DFT results

Adsorbed atomic B on the (111) surface of Cu in No. 225 (unreconstructed, with the B step (close-packed, with a triangular microfacet), on the vicinal (332) surface with terraces 11.7 Å wide, one B per 7.6 Å of step, with B in the terrace's middle, in an fcc hollow, bonded to 3 Cu of the terrace) was studied in PBEsol, where its height above the unrelaxed terrace equals 1.14 Å and its shortest B-Cu distance equals 1.91 Å.